Relaxed structures from a DFT study of the etch step (*Si)2(*SiBr)SiBr + MeOH(g) → (*Si)2(*SiBr)Si(OCH3) + HBr(g) (MeOH replacing Br) on Si(100)-(2×1), with one Br on each dimer atom

They can include metastable forms, forms that only their symmetry keeps from distorting, and reference structures, such as a clean host or a free molecule. Many lattices were held, and may come from another functional. Learned potentials proposed many of the starting structures, and made any amorphous part.

A slab (7 Br, 1 C, 19 H, 1 O and 56 Si atoms), relaxed in r2SCAN+rVV10 with the first 32 atoms held:
84
Lattice="10.8715 0 0 0 10.8715 0 0 0 27.5" pbc="T T F"
H 0.806 0.806 6.004
H 6.24 0.804 6
H 1.912 1.912 6.004
H 7.35 1.914 6
H 3.524 3.524 6.004
H 8.958 3.522 6
H 4.63 4.63 6.004
H 10.067 4.632 6
H 0.804 6.24 6
H 6.242 6.242 6.004
H 7.348 7.348 6.004
H 1.914 7.35 6
H 3.522 8.958 6
H 8.959 8.959 6.004
H 4.632 10.067 6
H 10.066 10.066 6.004
Si 0 0 6.927
Si 5.436 0 6.927
Si 2.718 2.718 6.927
Si 8.154 2.718 6.927
Si 0 5.436 6.927
Si 5.436 5.436 6.927
Si 2.718 8.154 6.927
Si 8.154 8.154 6.927
Si 4.077 1.359 8.286
Si 9.513 1.359 8.286
Si 1.359 4.077 8.286
Si 6.795 4.077 8.286
Si 4.077 6.795 8.286
Si 9.513 6.795 8.286
Si 1.359 9.513 8.286
Si 6.795 9.513 8.286
Si 8.132 0.023 9.641
Si 5.458 2.694 9.64
Si 10.851 2.739 9.642
Si 8.179 5.412 9.64
Si 2.696 5.457 9.64
Si 0.021 8.131 9.64
Si 5.415 8.177 9.639
Si 2.739 10.855 9.644
Si 1.363 1.368 10.928
Si 4.077 4.074 10.915
Si 6.797 6.795 10.912
Si 9.512 9.512 10.917
Si 6.794 1.358 11.076
Si 9.512 4.072 11.077
Si 1.356 6.793 11.072
Si 4.081 9.517 11.072
Si 5.442 5.431 12.226
Si 8.15 8.154 12.237
Si 0.001 10.87 12.237
Si 2.721 2.731 12.253
Si 5.439 0.001 12.478
Si 8.151 2.713 12.476
Si 0.002 5.427 12.47
Si 2.722 8.154 12.458
Si 9.57 1.278 13.723
Si 4.016 1.43 13.727
Si 1.432 4.027 13.742
Si 6.722 4.139 13.719
Si 4.139 6.718 13.692
Si 9.443 6.852 13.706
Si 6.862 9.442 13.73
Si 1.301 9.576 13.709
Si 2.21 0.509 14.922
Si 0.497 2.212 14.905
Si 4.915 3.24 14.935
Si 7.642 5.944 14.92
Si 5.921 7.639 14.916
Si 10.39 8.632 14.912
Si 8.674 10.338 14.941
Si 3.22 4.978 14.977
O 2.92 5.605 16.448
Br 2.716 0.035 17.035
Br 5.514 2.707 17.021
Br 10.816 2.734 17.002
Br 8.16 5.464 17.029
Br 0.129 8.042 16.971
Br 5.349 8.116 17.011
Br 8.167 10.804 17.053
H 2.743 3.912 17.671
C 2.662 5.001 17.714
H 1.652 5.273 18.029
H 3.391 5.389 18.429

A slab (7 Br, 1 C, 19 H, 1 O and 56 Si atoms), relaxed in r2SCAN+rVV10 with the first 32 atoms held:
84
Lattice="10.8715 0 0 0 10.8715 0 0 0 27.5" pbc="T T F"
H 0.806 0.806 6.004
H 6.24 0.804 6
H 1.912 1.912 6.004
H 7.349 1.914 6
H 3.524 3.524 6.004
H 8.958 3.522 6
H 4.63 4.63 6.004
H 10.067 4.632 6
H 0.804 6.24 6
H 6.242 6.242 6.004
H 1.914 7.349 6
H 7.348 7.348 6.004
H 3.522 8.958 6
H 8.959 8.959 6.004
H 4.632 10.067 6
H 10.066 10.066 6.004
Si 0 0 6.927
Si 5.436 0 6.927
Si 2.718 2.718 6.927
Si 8.154 2.718 6.927
Si 0 5.436 6.927
Si 5.436 5.436 6.927
Si 2.718 8.154 6.927
Si 8.154 8.154 6.927
Si 4.077 1.359 8.286
Si 9.513 1.359 8.286
Si 1.359 4.077 8.286
Si 6.795 4.077 8.286
Si 4.077 6.795 8.286
Si 9.513 6.795 8.286
Si 1.359 9.513 8.286
Si 6.795 9.513 8.286
Si 8.132 0.022 9.641
Si 5.46 2.696 9.639
Si 10.849 2.739 9.639
Si 8.172 5.414 9.643
Si 2.696 5.458 9.64
Si 0.023 8.133 9.639
Si 5.415 8.175 9.641
Si 2.742 10.847 9.64
Si 1.359 1.357 10.913
Si 4.08 4.076 10.914
Si 6.788 6.791 10.925
Si 9.513 9.512 10.917
Si 6.796 1.361 11.075
Si 9.509 4.072 11.072
Si 1.36 6.798 11.072
Si 4.082 9.512 11.076
Si 0 0.003 12.237
Si 2.724 2.712 12.226
Si 5.425 5.433 12.25
Si 8.156 8.152 12.236
Si 5.442 0.002 12.474
Si 8.153 2.714 12.479
Si 0 5.431 12.457
Si 2.727 8.151 12.469
Si 9.582 1.29 13.729
Si 4.016 1.431 13.718
Si 1.436 4.015 13.692
Si 6.724 4.139 13.727
Si 4.127 6.718 13.738
Si 9.449 6.851 13.71
Si 6.876 9.454 13.72
Si 1.303 9.581 13.706
Si 2.211 0.512 14.92
Si 0.514 2.231 14.912
Si 4.916 3.237 14.933
Si 7.642 5.946 14.924
Si 5.937 7.657 14.902
Si 10.395 8.634 14.911
Si 8.686 10.349 14.941
Si 3.178 4.933 14.977
O 2.562 5.245 16.451
Br 2.692 0.007 17.032
Br 5.461 2.64 17.016
Br 0.031 2.808 17.005
Br 8.122 5.453 17.039
Br 0.122 8.027 16.968
Br 5.401 8.22 16.992
Br 8.217 10.847 17.055
H 4.267 5.437 17.656
C 3.176 5.477 17.716
H 2.873 6.465 18.071
H 2.824 4.71 18.41
